Calculated properties

Compound	Symmetry	Method	Theoretical VBM–CBM gap [eV]
CaSnC2O6	R-3	QSGW	6.66